r²SCAN predicts that an unsupported 1.24-nm-thick nanosheet with (111) faces, made of TiSi<sub>2</sub> (titanium disilicide) (Fddd) (with a the shortest axis and c the longest, 20 atomic layers, both faces Si-terminated and cut 0.28 Å above the next Si layer, with 4.4 Cl atoms/nm² adsorbed in an ordered layer on the top face) has a height of Cl above the film's highest atom of 2.00 Å and a shortest distance from adsorbed Cl to Si of 2.07 Å.